| Formula | Space group | Functional | Remark | Result |
|---|---|---|---|---|
| ZrSi₃ | Pmma | r2SCAN meta-GGA | - | volume per atom 17.6 Å³/atom |
| Cu₄O₂(SeO₄)F₂ | C2 | r2SCAN+U | - | magnetization M 0.00 μB per atom |
| Mo₂Fe₂IrPt₂ | I4/mmm | r2SCAN meta-GGA | the magnetic order is undecided | magnetization M 0.95 μB per atom |
| Y₂Co₂O₇ | Fd3̄m | r2SCAN+U | - | modulus of rigidity (G) 102 GPa; Young's modulus E 262 GPa |